Calculated properties

PBE0-D3(BJ) on r²SCAN+rVV10 geometries predicts that one triplet O2 molecule in SiO2 (amorphous) (single-cell bottleneck, ring: 8 Si + 8 O, centre to nearest atom of unperturbed glass: 2.06 Å, shortest contact: O–O 2.56 Å) (remark: not checked against measurements; a learned potential made the glass; the search can miss sites where the gas takes an electron or reacts) has a percolation barrier for permeation through the glass, measured from the free gas of 0.76 eV and a percolation barrier for diffusion through the glass, measured from the deepest site of 1.02 eV.
r²SCAN on r²SCAN+rVV10 geometries gives one Xe atom in low-k organosilicate glass (SiCOH) with a 2:3 CH3:Si ratio (Si27C18O45H54 supercell) (diffusion bottleneck in a single cell, its center 1.8 Å from the closest atom of the guest-free glass, closest contact d(Xe–H) = 2.89 Å) (remark: not checked against measurements; the glass is a bond-switching model; the top is approximate, as no saddle converged) a percolation barrier for permeation through the glass, measured from the free gas of 0.72 eV and a percolation barrier for diffusion through the glass, measured from the deepest site of 0.70 eV.